We ran DFT (r2SCAN) on the (021) surface of MgPt3O6 (Cmmm) and found that its surface energy per unit area is 1.36 J m-2.
We ran DFT (r2SCAN) on the (010) surface of Zn2AsN3 (Cmc21) and found that its surface energy per unit area is 1.41 J m-2.
We ran DFT (r2SCAN) on the (100) surface plane of O1 Sc4 (P2/m) and found that its surface energy per unit area is 1.45 J m-2.
We ran DFT (r2SCAN) on the (101) surface plane of Al5 Mn2 Sc1 (I4/mmm) and found that its surface energy per unit area is 1.64 J m-2.
We ran DFT (r2SCAN) on the (10-10) surface of Na6CuGe2 (R-3m) and found that its surface energy per unit area is 0.39 J m-2.
When the (001) surface plane of As2 Ga2 Sr1 (P2/m) is calculated with r2SCAN+rVV10, the surface energy per unit area is 0.63 J m-2.
We ran r2SCAN+rVV10 on the (110) surface of Mg2SnSiAs4 (I-4) and found that its surface energy per unit area is 0.81 J m-2.
When the (11-21) surface of ZrNiAl (P-62m) (no spin) is calculated with DFT (r2SCAN), the surface energy per unit area is 1.98 J m-2.
When the (210) surface plane of inverse perovskite Sr₃PbO is calculated with DFT (r2SCAN), the surface energy per unit area is 0.84 J m-2.
We ran DFT (r2SCAN) on the (100) surface plane of Fe7 Ir1 (Im3̄m) and found that its surface energy per unit area is 2.60 J m-2.
We ran DFT-PBEsol on the (101̄1) surface plane of hexagonal tungsten carbide and found that its surface energy per unit area is 4.22 J m-2. Experiment gives WC (P-6m2) a mean surface energy of 2.8 J/m².
We ran DFT (r2SCAN) on the (211) surface of MgCu5 (F-43m) and found that its surface energy per unit area is 1.46 J m-2.
When the (001) surface plane of Ag3 Ti1 (P4/nmm) is calculated with DFT-PBEsol, the surface energy per unit area is 1.05 J m-2.
We ran r2SCAN+rVV10 on the (100) surface plane of Ru1 Te3 V1 (P2₁/m) and found that its surface energy per unit area is 0.19 J m-2.
We ran DFT (r2SCAN) on the (101̄1) surface plane of Ce1 Ir3 (R3̄m) and found that its surface energy per unit area is 2.02 J m-2.
We ran DFT (r2SCAN) on the (001) surface plane of Ni2 Ti1 Zr1 (Amm2) (non-spin-polarized) and found that its surface energy per unit area is 1.71 J m-2.
When the (201̄) surface plane of monoclinic tantalum ditelluride (C2/m) is calculated with r2SCAN+D4, the surface energy per unit area is 0.17 J m-2.
We ran DFT (r2SCAN) on the (101) surface of CuInSiS4 (I-4) (remark: may be polar) and found that its surface energy per unit area is 0.54 J m-2.
When the (102) surface plane of calcium metaborate (CaB₂O₄) (Pbcn) is calculated with DFT (r2SCAN), the surface energy per unit area is 0.59 J m-2.
We ran DFT (r2SCAN) on the (213̄1) surface plane of Hf1 Si1 W1 (P6̄2m) and found that its surface energy per unit area is 2.68 J m-2.
When the (0001) surface plane of As1 Te2 Ti2 (R3̄m) is calculated with r2SCAN+D4, the surface energy per unit area is 0.15 J m-2.
When the (111) surface of TiW7 (P4/mmm) is calculated with DFT (r2SCAN), the surface energy per unit area is 3.81 J m-2.
We ran DFT (r2SCAN) on the (112̄) surface plane of Sc5 Si1 Te5 (Cm) and found that its surface energy per unit area is 0.44 J m-2.
When the (10-1) surface of η2-CuAl (C2/m) is calculated with r2SCAN+rVV10, the surface energy per unit area is 1.66 J m-2.